When a Mg–Sc defect pair (Mg_{Hf}–Sc_{Hf}) in hafnium oxide (HfO2) (space group No. 29) (charge 0, spin 1/2, about C1 symmetry, nucleus: O with 2 Hf at 2.12 to 2.16 Å and 1 Mg at 2.43 Å, with the most spin) is calculated with DD-PBE0 on HSE06 geometries (remark: a lower, rearranged state exists; the electron may be partly the host's own), the ¹⁷O Fermi contact term is -41.4 MHz, the ¹⁷O anisotropic HFCC A_aniso (A∥ = A_iso + 2A_aniso) is -118 MHz, the oxygen-17 quadrupole coupling constant (QCC) is -13.6 MHz and the net spin within the atom's Voronoi cell is 0.781 electrons.
When a Ca–H defect pair (Ca_{Al}–H_{i}) in sapphire (alumina) (charge +1, spin 1/2, about C1 symmetry, nucleus: O with 4 Al at 1.87 to 2.24 Å and 1 O at 2.10 Å, with the most spin) is calculated with DD-PBE0 on HSE06 geometries, the ¹⁷O Fermi contact term is -68.8 MHz, the ¹⁷O anisotropic HFCC A_aniso (A∥ = A_iso + 2A_aniso) is -93.4 MHz, the oxygen-17 quadrupole coupling constant (QCC) is -9.61 MHz and the net spin within the atom's Voronoi cell is 0.568 electrons.
We ran PBEsol on HSE06 geometries on an Al–H defect pair (Al_{Mg}–H_{i}) in rock-salt magnesium oxide (charge +1, spin 1/2, about Cs symmetry, nucleus: O with 1 H at 1.91 Å and 6 Mg at 2.06 to 2.18 Å, 1.91 Å from the atom with the most spin, mean of 2 alike) (remark: this charge is never the stable one) and found that its ¹⁷O Fermi contact term is -84.0 MHz, its ¹⁷O anisotropic HFCC A_aniso (A∥ = A_iso + 2A_aniso) is -20.5 MHz, its oxygen-17 quadrupole coupling constant (QCC) is -0.69 MHz and its net spin within the atom's Voronoi cell is 0.128 electrons.
We ran DFT-HSE06 on Ga on Ge's site next to Si on Ge's site in rutile GeO2 (space group P42/mnm) (charge +1, spin 1, about Cs symmetry, nucleus: O with 2 Ge at 1.98 to 2.01 Å and 1 Ga at 2.10 Å, with the most spin) and found that its ¹⁷O Fermi contact term is -27.9 MHz, its ¹⁷O anisotropic HFCC A_aniso (A∥ = A_iso + 2A_aniso) is -64.1 MHz, its oxygen-17 quadrupole coupling constant (QCC) is -12.0 MHz, its nuclear quadrupole coupling asymmetry η is 0.36, its net spin within the atom's Voronoi cell is 0.846 electrons and its PAW-sphere s spin population of the atom is 0.013 electrons.
We ran DFT-HSE06 on an Al–N defect pair (Al_{La}–N_{O}) in hexagonal lanthanum oxide (charge 0, spin 1/2, on the O site with 6 La at a mean 2.73 Å, about Cs symmetry, nucleus: O with 4 La at 2.34 to 2.41 Å, 3.0 Å from the atom with the most spin, mean of 2 alike) (remark: this charge is never the stable one) and found that its ¹⁷O Fermi contact term is -0.24 MHz, its ¹⁷O anisotropic HFCC A_aniso (A∥ = A_iso + 2A_aniso) is -0.95 MHz, its oxygen-17 quadrupole coupling constant (QCC) is 0.30 MHz, its nuclear quadrupole coupling asymmetry η is 0.56, its net spin within the atom's Voronoi cell is 0.004 electrons and its PAW-sphere p spin population of the atom is 0.003 electrons.
We ran DD-PBE0 on HSE06 geometries on a substitutional Cu impurity at the Y site (Cu_{Y}) in cubic yttrium oxide (space group No. 206) (charge 0, spin 1, on the Y site with 6 O at a mean 2.28 Å, about S6 symmetry, nucleus: O with 1 Cu at 2.13 Å and 3 Y at 2.28 to 2.32 Å, 2.13 Å from the atom with the most spin, mean of 6 alike) and found that its ¹⁷O Fermi contact term is -22.5 MHz, its ¹⁷O anisotropic HFCC A_aniso (A∥ = A_iso + 2A_aniso) is -13.7 MHz, its oxygen-17 quadrupole coupling constant (QCC) is -4.86 MHz and its net spin within the atom's Voronoi cell is 0.163 electrons.
When a N–N defect pair (N_{O}–N_{O}) in ordered Hf0.5Zr0.5O2 (space group No. 7) (polar orthorhombic phase, Hf and Zr in alternate (001) planes, charge +3, spin 1/2, on the O site with 2 Hf and 1 Zr at a mean 2.11 Å and the O site with 2 Hf and 2 Zr at a mean 2.19 Å, about C1 symmetry, nucleus: O with 2 Zr at 1.97 to 2.15 Å and 1 Hf at 2.09 Å, 3.07 Å from the atom with the most spin) is calculated with PBEsol on HSE06 geometries, the ¹⁷O Fermi contact term is -0.83 MHz, the ¹⁷O anisotropic HFCC A_aniso (A∥ = A_iso + 2A_aniso) is -4.75 MHz and the net spin within the atom's Voronoi cell is 0.033 electrons.
When a substitutional Cd impurity at the Zr site (Cd_{Zr}) in baddeleyite (zirconia) (charge -1, spin 1/2, about C1 symmetry, nucleus: O with 3 Zr at 2.08 to 2.17 Å and 1 O at 2.39 Å, 2.39 Å from the atom with the most spin) is calculated with PBEsol on HSE06 geometries (remark: this charge is never the stable one), the ¹⁷O Fermi contact term is -21.5 MHz, the ¹⁷O anisotropic HFCC A_aniso (A∥ = A_iso + 2A_aniso) is -34.1 MHz, the oxygen-17 quadrupole coupling constant (QCC) is -3.17 MHz and the net spin within the atom's Voronoi cell is 0.221 electrons.
When a La–H defect pair (La_{Hf}–H_{i}) in hafnium silicate (HfSiO4) (space group No. 141) (charge -1, spin 1/2, about C1 symmetry, nucleus: O with 1 Si at 1.63 Å, 1 Hf at 2.11 Å and 1 La at 2.50 Å, 1.91 Å from the atom with the most spin) is calculated with r2SCAN on HSE06 geometries (remark: this charge is never the stable one; in a test radical the isotropic part was over 25% off the all-electron value), the ¹⁷O Fermi contact term is -64.1 MHz and the ¹⁷O anisotropic HFCC A_aniso (A∥ = A_iso + 2A_aniso) is -27.9 MHz.
When Cr on Ti's site in tetragonal SrTiO3 (space group I4/mcm) (charge +1, spin 1/2, about C1 symmetry, nucleus: O with 1 Ti at 1.83 Å, 1 Cr at 2.11 Å and 4 Sr at 2.70 to 2.77 Å, 2.11 Å from the atom with the most spin) is calculated with DFT-HSE06 (remark: some of the distortion may be the host's own), the ¹⁷O Fermi contact term is -1.15 MHz, the ¹⁷O anisotropic HFCC A_aniso (A∥ = A_iso + 2A_aniso) is -1.67 MHz, the oxygen-17 quadrupole coupling constant (QCC) is -1.89 MHz, the nuclear quadrupole coupling asymmetry η is 0.26, the net spin within the atom's Voronoi cell is 0.008 electrons and the PAW-sphere p spin population of the atom is 0.002 electrons.
We ran DFT-HSE06 on a Li–S defect pair (Li_{Ga}–S_{O}) in monoclinic gallium oxide (charge +1, spin 1/2, on the Ga site with 4 O at a mean 1.84 Å and the O site with 3 Ga at a mean 1.91 Å, about C1 symmetry, nucleus: O with 1 S at 1.59 Å, 1 Ga at 1.94 Å and 1 Li at 1.94 Å, 1.59 Å from the atom with the most spin) (remark: this charge is never the stable one) and found that its ¹⁷O Fermi contact term is -14.5 MHz, its ¹⁷O anisotropic HFCC A_aniso (A∥ = A_iso + 2A_aniso) is -25.9 MHz, its oxygen-17 quadrupole coupling constant (QCC) is -10.1 MHz, its nuclear quadrupole coupling asymmetry η is 0.71, its net spin within the atom's Voronoi cell is 0.140 electrons and its PAW-sphere s spin population of the atom is 0.003 electrons.
We ran DFT-HSE06 on P on Si's site next to Sn on Si's site in alpha-quartz SiO2 (space group P3221) (charge 0, spin 1/2, about C1 symmetry, nucleus: O with 1 Si at 1.59 Å and 1 Sn at 1.96 Å, 1.96 Å from the atom with the most spin) and found that its ¹⁷O Fermi contact term is -58.4 MHz, its ¹⁷O anisotropic HFCC A_aniso (A∥ = A_iso + 2A_aniso) is -8.71 MHz, its oxygen-17 quadrupole coupling constant (QCC) is -4.94 MHz, its nuclear quadrupole coupling asymmetry η is 0.54, its net spin within the atom's Voronoi cell is 0.054 electrons and its PAW-sphere s spin population of the atom is 0.007 electrons.
When a substitutional Ir impurity at the In site (Ir_{In}) in bixbyite indium oxide (space group No. 206) (charge +1, spin 1/2, on the In site with 6 O at a mean 2.18 Å, about Ci symmetry, nucleus: O with 1 Ir at 2.00 Å and 3 In at 2.22 to 2.29 Å, 2.0 Å from the atom with the most spin, mean of 2 alike) is calculated with r2SCAN on HSE06 geometries (remark: in a test radical the isotropic part was over 25% off the all-electron value), the ¹⁷O Fermi contact term is -9.82 MHz and the ¹⁷O anisotropic HFCC A_aniso (A∥ = A_iso + 2A_aniso) is -10.8 MHz.